DFT results

| Compound | Symmetry | Method | Result |
|---|---|---|---|
| C12H11ClO | No. 9 | r2SCAN+rVV10 | energy above the hull (EAH) 169 meV atom⁻¹; cohesion energy 5.02 eV/atom; volumetric mass density 1.48 g/cm3 |
| C9H11N3O2S | No. 9 | r2SCAN+rVV10 | shortest C–S distance 1.70 Å |
| Pa2TlS5 | No. 140 | r2SCAN+rVV10 | cell volume per atom 24.0 Å^3/atom |
| Dy4B6O15 | No. 15 | r2SCAN | m* of holes at 2° from the normal to (100) 3.9 m₀; hole effective mass along the b axis 6.2 m₀; effective mass of holes at 2° to the c-axis 26 m₀ |
| YRuSi2 | Pnma | r2SCAN | bare plasma frequency ωpl 2.72 eV; √⟨v_F²⟩ 3.50 ×10⁵ m/s; ρ0 × λ 24.9 ×10⁻¹⁶ Ω m²; minimum plasma frequency 1.92 eV; largest principal plasma frequency 3.28 eV; electrical resistivity times electron mean free path (ρ·λ) for transport along the best axis 17.0 ×10⁻¹⁶ Ω m² |
| vanadium(III) oxyfluoride (VOF) | No. 62 | r2SCAN+U | CBM effective mass 5.90 m₀ |
| Pd6LaSi6 | No. 72 | r2SCAN | La 5d orbital occupancy per atom 2.1; occupied La 5d band center relative to the Fermi level -2.93 eV; La 4f orbital occupancy per atom 0.2; occupied La 4f band center relative to the Fermi level -2.40 eV; Pd 4d orbital occupancy per atom 9.2; occupied Pd 4d band center relative to the Fermi level -4.08 eV |
| CdCs4Ge2O7 | No. 2 | r2SCAN | mean Bader charge on cesium atoms 0.86 e; mean Bader charge on cadmium atoms 1.17 e; mean Bader charge on germanium atoms 2.38 e; mean Bader charge on oxygen atoms -1.34 e |